ordered RbKCdSn<sub>0.5</sub>Si<sub>0.5</sub> [Amm2, No. 38] by r²SCAN0 (remark: doubtful: it includes the strain energy of another functional's geometry) => energy of mixing ΔE<sub>mix</sub> (reference states: RbKCdSn and RbKCdSi, both in space group Amm2) 0.602 meV atom⁻¹